First-principles data

Nb5Ni [Cmmm, no. 65] | r2SCAN meta-GGA | cell parameter a: 4.573 Å | lattice parameter b: 13.31 Å | cell length c: 3.305 Å | theoretical density: 8.641 g/cm³ | average nearest-neighbour interatomic distance: 2.723 Å | shortest nearest-neighbor distance: 2.721 Å
YPt6Ga [P4/mmm, no. 123], Li_{Ga} defect, substitution level 1/4 | r2SCAN meta-GGA | cell parameter a: 4.027 Å | cell length c: 7.896 Å | average bond length at the dopant site (12 nearest neighbors): 2.759 Å | atomic volume change ΔΩ/Ω_0: -0.493 %
TaPt6Al [P4/mmm, no. 123], Ge_{Al} defect, substitution level 1/4 | r2SCAN meta-GGA | cell parameter a: 3.945 Å | cell length c: 7.858 Å | average bond length at the dopant site (12 nearest neighbors): 2.815 Å | atomic volume change ΔΩ/Ω_0: 0.480 %
rinneite (K3NaFeCl6), Rb replacing K, sublattice concentration 1/12 | r2SCAN meta-GGA | cell parameter a: 12.04 Å | cell length c: 13.78 Å | average bond length at the dopant site (8 nearest neighbors): 3.290 Å | atomic volume change ΔΩ/Ω_0: 0.799 %